Q: What does r²SCAN give for Zn_In with added H near the a-HfO₂/a-In₂O₃ interface (3.1 Å into the amorphous In2O3 from interface 1) (remark: one site in one model; shallow levels aren't counted; its depth differs with its charge)?
A: The q(EF = E_VBM), a-In₂O₃ is 2 e and the most stable charge state when EF lies at the CBM of a-In₂O₃ is 0.00 e.